AgCu4Au (space group F-43m) was studied in DFT (PBEsol), where its E_f equals 0.03 eV atom⁻¹.

Within WC, InRhRuHf (space group F-43m) is found to have an E_f of -0.64 eV atom⁻¹.

RhPt3 (space group Pmmm) was studied in DFT (r2SCAN), where its E_f equals -0.01 eV atom⁻¹.

Within DFT (PBEsol), Sc4As3N (space group Pm-3m) is found to have an E_f of -1.23 eV atom⁻¹.

GaAl4As4Bi (space group I-4m2) was studied in DFT (r2SCAN), where its E_f equals -0.43 eV atom⁻¹.

Rh2LaGeP (space group I4mm) was studied in hybrid DFT (HSE06), where its E_f equals -1.21 eV atom⁻¹.

Within DFT (r2SCAN), Mg4Au2In (space group R-3m) is found to have an E_f of -0.42 eV atom⁻¹.

Within DFT (r2SCAN), BiSbS2O6F2 (space group Pm) is found to have an E_f of -1.51 eV atom⁻¹.

Within DFT (PBEsol), NiMn3 (space group Pm-3m) (remark: doubtful) is found to have an E_f of -0.01 eV atom⁻¹.

Within r²SCAN-L, SnCoFeV (space group F-43m) is found to have an E_f of -0.06 eV atom⁻¹.

ordered In0.75Ga0.25N (space group P-43m) was studied in DFT (LDA) (remark: doubtful: it includes the strain energy of another functional's geometry), where its E_f equals -0.27 eV atom⁻¹.

Within DFT (PBEsol), BaB2SiSe6 (space group P1) is found to have an E_f of -0.66 eV atom⁻¹.